| Formula | Symmetry | System | Method | Remark | Result |
|---|---|---|---|---|---|
| t-BaTiO3(001) (space group P4mm) between VN(001) electrodes in short circuit | - | 17 cation planes thick, ending in BaO, rock-salt VN strained to fit the film, abrupt single-domain model | PBEsol with a finer k-mesh on r2SCAN+rVV10 geometries | the same calculation in r2SCAN+rVV10 missed its lab check; carriers spilled into the film in r2SCAN+rVV10, so barriers and fields reflect a pinned band edge, not the interface; includes any change in the interface's bonding | ferroelectric modulation of the electron barrier height (polarisation away from minus towards the electrode) -0.56 eV |
| gas-phase dissociation ZrF4(thf)⁺ (in loosely held pieces) → ZrF3(thf)⁺ + F | - | thf: tetrahydrofuran | ωB97M-V//ωB97X-D3(BJ) | not checked against measurements | energy of dissociation at 0 K 2.31 eV |
| aqueous conversion of [Co(H2P2O7)(H2O)4] (octahedral, quartet, ligand bound by 2 phosphoryl O, protonated at phosphoryl O ×2) to [Co(H2P2O7)(H2O)5] (octahedral, quartet, ligand bound by 1 phosphoryl O, protonated at phosphoryl O ×2) | - | balanced by liquid water; ligand, in any protonation state: pyrophosphate | ωB97M-V/SMD//B3LYP-D4 with no outer waters | not checked against measurements | standard Gibbs energy change at 25 °C 11.0 kJ/mol |
| 4H-carborundum | - | Ti replacing C, 4H polytype, hexagonal C site, charge state +2, Ti relaxed off-center, resembling a vacancy-interstitial pair, free-carrier scattering neglected, defect concentration 1×10²⁰ cm⁻³ | HSE06 (partly with r2SCAN force constants) + T-matrix and Boltzmann transport | the same calculation in r2SCAN missed its lab check on dopants that give free carriers; the defect's scattering is probably a little low; from a small supercell, whose images affect the defect strongly | phonon thermal conductivity normal to the c-axis at room temperature 170 W/m-K; c-axis lattice thermal conductivity κ_L at room temperature 156 W/m-K |
| p(2×2)-O/Ir(111) (0.25 ML, fcc hollow) | - | surface Ir atom (bonded to 9 Ir, and to O of the adsorbate; 1.2 Å below the adsorbate-free surface's top heavy atom) beside intact adsorbed H2O, adsorption density 0.98 nm⁻² | r2SCAN ΔSCF on r2SCAN+rVV10 geometries | - | Ir 4f7/2 core-level binding energy relative to E_F (calibrated against one experimental peak) 60.45 eV; E_B(Ir 4f7/2) − E_B(substrate Ir 4f7/2) -0.36 eV; initial-state contribution to the Ir 4f7/2 core-level shift relative to the substrate peak -0.38 eV; Ir 4f7/2 XPS shift due to final-state effects, measured from the substrate's own peak 0.02 eV |
| all-amorphous SiO2-on-InGaZnO4 stack | - | O atom (bonded to 1 H at 1.01 Å, 1 Ga at 1.97 Å and 2 In at 2.17 to 2.42 Å; bonded to the added H; 4.1 Å into the amorphous InGaZnO4 from the interface) at Sn on Ga's site with added H (charge +2; 3.1 Å into the amorphous InGaZnO4 from the interface) in a stack | PBEsol ΔSCF on HSE06 geometries | atoms' shifts narrowly missed their lab check; one small model of the interface | O 1s BE shift vs. the same atom without the defect 2.08 eV; ΔE_B^initial(O 1s) vs. the same atom without the defect 1.69 eV; screening part of the defect-induced O 1s core-level shift (same atom, with vs. without the defect) 0.39 eV |
| zinc blende GaN with Mg on 4.17% of the cation sites and Hf on 4.17% of the cation sites | - | stress-free, one quasi-random Ga44Mg2Hf2N48 cell | r2SCAN+rVV10 | not checked against measurements | relative energy with respect to the wurtzite phase 27.9 meV per formula unit |
| first transition state in the aqueous cleavage of the B-N bond of B(OH)2-NHSiH3 (a cluster model of SiBN) by acid hydrolysis with H3O⁺ | - | 3 further explicit waters, etchant at 1 mol/L, associative path; at this point: B-O forms | ωB97M-V/SMD//B3LYP-D4 | - | Wiberg bond index of the B–N bond to the leaving group 0.72; IAO charge on the central B atom 0.90 e; IAO-derived partial atomic charge on the N being displaced -0.82 e; Wiberg bond index of the forming B–O bond 0.18 |
| gas-phase dissociative electron attachment e⁻ + AlH(vinyl) → Al(vinyl)⁻ + H | - | - | B2GP-PLYP-D3(BJ)//ωB97X-D3(BJ) | not checked against measurements | thermodynamic energy threshold E_thr at 0 K 1.87 eV |
| cubic wolfram | Im-3m | substitutional Ag | RPBE | the same calculation in PBEsol missed its lab check | relaxation volume 1.4 Å³; formation energy sensitivity to equibiaxial tensile strain in the (110) plane, ∂E_form/∂ε -30 meV/%; strain derivative of the defect formation energy under uniaxial tension along [100] -11 meV/% |
| pristine Al(111) | - | surface Al atom (bonded to 8 Al, and to Si of the adsorbate; level with the adsorbate-free surface's top heavy atom) beside the adsorbed product of the step SiMe3* → SiMe2* + Me* (earlier: SiMe3(NMe2) dissociates at its bond to NMe2), adsorption density 0.91 nm⁻² | PBEsol ΔSCF on r2SCAN+rVV10 geometries | its lab check passed, but had no case like this; the product may have lower forms | Al 2p3/2 core-level binding energy relative to E_F (calibrated against one experimental peak) 72.70 eV; E_B(Al 2p3/2) − E_B(substrate Al 2p3/2) 0.06 eV |
| tetragonal Pd5AlI2 (palladium aluminum iodide) | I4/mmm | at the r2SCAN equilibrium geometry | r2SCAN + Boltzmann transport with a constant relaxation time | this method missed its lab check on Hall coefficients for a constant mean free path; without dispersion, so weakly bound layers or chains may lie too far apart; so anisotropic that a polycrystal's value can lie far from the mean | ordinary R_H at 295 K (H ∥ a, low-field limit, negative if electron-like) -1.37 ×10⁻¹⁰ m³/C; ordinary part of the weak-field Hall coefficient at 295 K for H//c (R_H < 0 if electron-like) -10.4 ×10⁻¹⁰ m³/C; orientation-averaged normal Hall coefficient at 295 K (low field, negative for n-type conduction) -4.38 ×10⁻¹⁰ m³/C |
| 2H-WS2 (P63/mmc) containing 2.3×10²¹ cm⁻³ substitutional P_S defects (6.25% of S sites) | - | ordered uncharged dopants in a bulk layered crystal, r2SCAN+rVV10-optimized lattice of the undoped material, spin-orbit effects ignored | LAK on r2SCAN+rVV10 geometries | the same calculation in HSE06 missed its lab check | computed change in E_g with doping (host-like valence edge to host-like conduction edge) -0.222 eV |
| bare Ru(0001) | - | surface Ru atom (bonded to 9 Ru, and to C and Ni of the adsorbate; 0.1 Å above the adsorbate-free surface's top heavy atom; one of 2 alike) beside the adsorbed product of the step Ni(CO)4 → Ni(CO)3* + CO*, coverage 0.99 per nm² | r2SCAN on r2SCAN+rVV10 geometries | the product may have lower forms | net Bader charge of the ruthenium atom in the ground state 0.06 e; QTAIM charge of Ru in the presence of the core hole, including the hole's charge -0.24 e |
| amorphous oxide with a metal composition of In:Ga:Zn = 1:1:2 | - | In atom (bonded to 5 O; 3.59 Å from the defect) at interstitial H (charge -1; as a hydroxyl; nearest metals Zn at 2.3 Å, Zn at 2.5 Å, Zn at 2.6 Å, In at 2.9 Å and Zn at 2.9 Å) | DFT (r2SCAN) | such values missed their lab check, which had only other elements; a learned potential made the glass; it may ionize in a larger cell; metals trap two of the electrons, and in HSE06 such forms are almost never as stable as charge +1; includes a lasting rearrangement of the glass | C_Q(¹¹⁵In) 235 MHz; asymmetry parameter η of the electric field gradient tensor 0.28 |
| Si(SiCl3)Cl2⁻ + Cl dissociation channel of electron attachment to an isolated Si2Cl6 molecule | - | - | CCSD(T)//ωB97X-D3(BJ) | not checked against measurements | thermodynamic energy threshold E_thr at 0 K 1.47 eV |
| orthorhombic Ba-Ag compound BaAg | Pnma | relaxed using the r2SCAN functional, b the shortest axis and a the longest | r2SCAN+SOC | - | ballistic-limit conductance per cross-sectional area, current crossing the (111) plane 0.268 ×10¹⁵ S/m² |
| gas-phase reaction SiMe3(NHSiMe3) + HF → SiMe3F + SiMe3(NH2) | - | - | transition-state theory on CCSD(T)//PBE0-D3(BJ) | not checked against measurements; the barrier from the reactants' complex may be much higher | log10 of the effective first-order rate constant in s⁻¹ for 100 Pa of coreactant at 200 °C -4.1; log10 of the effective first-order rate constant in s⁻¹ for 100 Pa of coreactant at 300 °C -3.0; log10 of the effective first-order rate constant in s⁻¹ for 100 Pa of coreactant at 400 °C -2.3 |
| the gas-phase ligand exchange MoF6 + Al(N(CH3)2)3 → Mo(N(CH3)2)F5 + Al(N(CH3)2)2F | - | - | PW6B95-D3(BJ)//ωB97X-D3(BJ) | not checked against measurements | singlet TS enthalpy at 298 K with respect to the isolated reactants (step 1 of 2) -32.6 kJ/mol |
| breaking of the germanium-hydrogen bond in Ge(GeH3)2(SiH3)-H (a molecular model of SiGe) by the F⁻ ion in water | - | microsolvated by 3 additional H2O, c(etchant) = 1 mol/L, direct path without an adduct | ωB97M-V/SMD//B3LYP-D4 | this method missed its lab check; the change with temperature is unreliable; ωB97M-V's barriers for Ge and SiGe are far above those from measured etch rates | Gibbs energy of activation at 80 °C taken as the largest increase from the reactants or any preceding minimum 186.8 kJ/mol; log₁₀(k_TST/s⁻¹) per bond (80 °C, [etchant] = 1 M) -14.8 |
| O-deficient site (V_O) with 2 H added, close to the a-HfO2/a-InGaZn4O7 interface | - | at a depth of 1.0 Å in amorphous HfO2 from interface 1 | DFT (r2SCAN) | one site in one model; a metastable level in HSE06; the same calculation in HSE06 missed its lab check | (+1/0) charge transition level above the VBM of amorphous InGaZn4O7 0.41 eV |
| a-SiO2 with a surface OH coverage of 4.1 per nm² | - | tricarbonyl(trimethylenemethane)ruthenium adsorbed, surface cell area 1.45 nm² | transition-state theory on r2SCAN+rVV10 | not checked against measurements; one patch of a glass that a learned potential made; the reference surface relaxed to a lower form; the slab has a lower form | Arrhenius activation energy for molecular desorption (250 °C) 0.74 eV; log10 A (s⁻¹), molecular desorption, 250 °C 17.6; log10[k_des,mol (s⁻¹)] at 150 °C 8.8; log10[k_des,mol (s⁻¹)] at 250 °C 10.5; log10[k_des,mol (s⁻¹)] at 350 °C 11.6; log10[k_des,mol (s⁻¹)] at 450 °C 12.4 |
| shorted SrRuO3(001)/BaTiO3(001)/SrRuO3(001) MFM stack (tetragonal P4mm ferroelectric, SrO electrode termination) | - | ferroelectric thickness 17 cation layers, TiO2 terminal planes, -1% strain along both in-plane axes, cubic perovskite SrRuO3 contacts strained to match the film, ideally abrupt interfaces, one domain | RPBE on r2SCAN+rVV10 geometries | the same calculation in r2SCAN+rVV10 missed its lab check; sensitive to spin; a band edge is near the Fermi level in r2SCAN+rVV10, so carriers may spill into the film; includes any change in the interface's bonding | ferroelectric modulation of the electron barrier height (polarisation away from minus towards the electrode) 0.92 eV |
| gas-phase reaction Hf(CH3O)(MeCp)2(CH3) → Hf(MeCp)2(CH3) + CH3O | - | - | a collision-limit estimate on PBE0-D3(BJ) with Lindemann falloff | not checked against measurements | lg(k_upper / s⁻¹) at 300 °C, 100 Pa of N2 -19.0 |